PBE+D3(BJ) predicts that a two-dimensional crystal of monoclinic MoW2S6 (Cm, monoclinic) (2 monolayers) (remark: doubtful) has an ionization energy of 5.3 eV.